| Crystal | Case | Theory | Remark | Result |
|---|---|---|---|---|
| α-cristobalite SiO2(101) with 4.9 Q3 silanols per nm² | etch step (*O)3SiF + HCl(g) → (*O)2SiClF + *OH (HCl breaking the Si-O back bond), surface unit cell of 1.63 nm² | r²SCAN+rVV10 | - | Si-Cl separation at the saddle point (bond formed in the reaction) 2.41 angstrom; O-H separation at the saddle point (bond formed in the reaction) 1.02 angstrom; r(Cl-H) at the TS, bond broken 1.88 angstrom; r(Si-O) at the TS, bond broken 1.79 angstrom; lower bound on the imaginary frequency of the first-order saddle point 74 1/cm |
| Cl-terminated Si(100)-(2×1), one Cl per dimer atom | etch step (*Si)2(*SiCl)SiCl + HCl(g) → (*Si)(*SiCl)SiCl2 + *SiH (HCl breaking the Si-Si back bond), surface unit cell of 1.18 nm² | r²SCAN+rVV10 | - | Si-Cl separation at the saddle point (bond formed in the reaction) 2.91 angstrom; Si-H separation at the saddle point (bond formed in the reaction) 1.70 angstrom; r(Cl-H) at the TS, bond broken 1.81 angstrom; r‡(Si-Si), bond cleaved in the reaction 2.71 angstrom; lower bound on the imaginary frequency of the first-order saddle point 486 1/cm |
| β-Si3N4(0001) (clean surface) | etch step *Si + *NH2 + HCl(g) → *Si-Cl + NH3(g) (HCl turning NH2 into NH3; once the site has reacted with 2 HCl), 1.50 nm² supercell | r²SCAN+rVV10 | the surface is metastable, as it has a lower form | Si-Cl distance at the transition state (a bond that the reaction forms) 2.33 Å; N-H distance at the transition state (a bond that the reaction forms) 2.15 Å; scissile Cl–H bond length in the transition structure 1.31 angstrom; N-Si distance at the transition state (a bond that the reaction breaks, shorter of two) 1.75 Å; N-Si distance at the transition state (a bond that the reaction breaks, longer of two) 2.70 Å; lower limit on the imaginary-mode frequency νi at the saddle point 367 1/cm |
| (2×1)-reconstructed Si0.5Ge0.5(100) with each dimer atom capped by one Cl | reaction Cl* + SiH2Cl2 → H* + SiHCl3, 1.22 nm² surface unit cell | r²SCAN+rVV10 | one random arrangement of the alloy | dTS(Si–Cl) of the bond formed in the reaction 2.63 angstrom; dTS(H–Ge) of the bond formed in the reaction 1.76 angstrom; dTS(Si–H) of the bond cleaved in the reaction 1.60 angstrom; dTS(Cl–Ge) of the bond cleaved in the reaction 2.85 angstrom; lower bound on the saddle-point imaginary frequency 97 1/cm; ΔE_ZPE of the transition state with respect to the isolated reactants -0.01 eV |